Calculated properties

ScPd5Al4 (space group P4/mmm) / PET-OMat-S (machine-learned potential) / lowest Γ-point phonon frequency excluding acoustic modes (imaginary reported as negative) 55.46 cm^-1
tin gallium nitride (Sn₃GaN) (space group #63) / r²SCAN / lowest Γ-point phonon frequency excluding acoustic modes (imaginary reported as negative) -241.3 cm^-1
LiAg₂SbS₄ (space group #121) / WC / lowest Γ-point phonon frequency excluding acoustic modes (imaginary reported as negative) 27.20 cm^-1
intermetallic Sr₂Ni₃ZnGa₄ (space group #115) / GGA-PBEsol / lowest Γ-point phonon frequency excluding acoustic modes (imaginary reported as negative) 48.55 cm^-1
intermetallic CoCu₃ (space group #65) / GGA-PBEsol / lowest Γ-point phonon frequency excluding acoustic modes (imaginary reported as negative) 122.0 cm^-1
calcium silver zinc silicide (CaAgZnSi₂) (space group #119) / GGA-PBEsol / lowest Γ-point phonon frequency excluding acoustic modes (imaginary reported as negative) 88.13 cm^-1
americium oxybromide, free-standing 2D crystal / r²SCAN / lowest Γ-point phonon frequency excluding acoustic modes (imaginary reported as negative) 63.53 cm^-1
intermetallic PtCuGaZn (space group #216) / MACE-MPA-0 (machine-learned potential) / lowest Γ-point phonon frequency excluding acoustic modes (imaginary reported as negative) 88.26 cm^-1
CuBaTeF (space group #129) / GGA-PBEsol / lowest Γ-point phonon frequency excluding acoustic modes (imaginary reported as negative) -34.04 cm^-1
Cd3MgSSe3 (space group P3m1) / PET-MAD-S 1.6 (machine-learned potential) / lowest Γ-point phonon frequency excluding acoustic modes (imaginary reported as negative) 31.16 cm^-1
intermetallic Ag₉Cu (space group #83) / PET-OMAD-S (machine-learned potential) / lowest Γ-point phonon frequency excluding acoustic modes (imaginary reported as negative) 83.88 cm^-1
intermetallic Pd₄Cd₃ (space group #148) / PET-OMAD-S (machine-learned potential) / lowest Γ-point phonon frequency excluding acoustic modes (imaginary reported as negative) 50.37 cm^-1
intermetallic VMnFeIn (space group #216) / GGA-PBEsol (remark: doubtful) / lowest Γ-point phonon frequency excluding acoustic modes (imaginary reported as negative) 168.8 cm^-1
intermetallic SrCuGa (space group #194) / r²SCAN / lowest Γ-point phonon frequency excluding acoustic modes (imaginary reported as negative) 71.23 cm^-1
Mg5TeSe4 (space group Immm) / MACE-MPA-0 (machine-learned potential) / lowest Γ-point phonon frequency excluding acoustic modes (imaginary reported as negative) 55.73 cm^-1
intermetallic Nb₄Ta₃Mo₂ (space group #164) / MACE-MPA-0 (machine-learned potential) / lowest Γ-point phonon frequency excluding acoustic modes (imaginary reported as negative) 82.99 cm^-1
GeZrO₃ (space group #160) / LDA / lowest Γ-point phonon frequency excluding acoustic modes (imaginary reported as negative) 184.5 cm^-1
intermetallic Cr₆SnPb (space group #200) / MACE-MPA-0 (machine-learned potential) / lowest Γ-point phonon frequency excluding acoustic modes (imaginary reported as negative) 61.89 cm^-1
sodium cadmium tin chloride (Na₂CdSnCl₆) (space group #146) / r²SCAN / lowest Γ-point phonon frequency excluding acoustic modes (imaginary reported as negative) 67.77 cm^-1
cesium palladium nickel hydride (Cs₂PdNiH₆) (space group #164) / GGA-PBEsol / lowest Γ-point phonon frequency excluding acoustic modes (imaginary reported as negative) 39.87 cm^-1
strontium lanthanum zinc silicide (SrLaZn₂Si₂) (space group #164) / BLYP / lowest Γ-point phonon frequency excluding acoustic modes (imaginary reported as negative) 82.03 cm^-1
In2Sn (space group Fm-3m), on the lattice of In2Ge / vdW-DF-cx / lowest Γ-point phonon frequency excluding acoustic modes (imaginary reported as negative) 113.2 cm^-1
RuCo3Si8 (space group Cmmm) / PET-OMat-S (machine-learned potential) / lowest Γ-point phonon frequency excluding acoustic modes (imaginary reported as negative) 79.08 cm^-1
MgSn2Br6 (space group C2/m) / rev-vdW-DF2 / lowest Γ-point phonon frequency excluding acoustic modes (imaginary reported as negative) 34.13 cm^-1
intermetallic FeAuPdMn (space group #119) / PET-OMat-S (machine-learned potential) / lowest Γ-point phonon frequency excluding acoustic modes (imaginary reported as negative) 89.77 cm^-1
cerium cobalt ruthenium silicide (Ce₂CoRuSi₂) (space group #115) / MACE-MPA-0 (machine-learned potential) / lowest Γ-point phonon frequency excluding acoustic modes (imaginary reported as negative) 77.74 cm^-1
intermetallic PtPdAgIn (space group #47) / PET-OMAD-S (machine-learned potential) / lowest Γ-point phonon frequency excluding acoustic modes (imaginary reported as negative) 94.03 cm^-1
indium gallium aluminum antimonide (InGaAlSb₃) (space group #8) / r²SCAN / lowest Γ-point phonon frequency excluding acoustic modes (imaginary reported as negative) 50.01 cm^-1
lead rhenium fluoride (PbReF₆) (space group #166) / GGA-PBEsol / lowest Γ-point phonon frequency excluding acoustic modes (imaginary reported as negative) -53.85 cm^-1
In₃PAsSb (space group #156) / PET-OMAD-S+D3(BJ) (machine-learned potential) / lowest Γ-point phonon frequency excluding acoustic modes (imaginary reported as negative) 13.36 cm^-1
sodium tantalum oxide (NaTaO₂) (space group #194) / vdW-DF-C09 / lowest Γ-point phonon frequency excluding acoustic modes (imaginary reported as negative) 62.18 cm^-1
V4CrMo (space group Cmmm) / PET-OMat-S (machine-learned potential) / lowest Γ-point phonon frequency excluding acoustic modes (imaginary reported as negative) 152.6 cm^-1